ordered HgS$_{0.5}$Se$_{0.5}$ (110) in I$\bar{4}$2d, No. 122, 10.6 Å film by HISS -> electron affinity χ 4.77 eV